Calculated properties

r2SCAN run on Pr₂Al₂Ge (No. 71), (121)-oriented surface finished: surface energy γ = 0.83 J/m²
r2SCAN run on BaMnCuAs₂ (No. 129), (102)-oriented surface finished: surface energy γ = 0.67 J/m²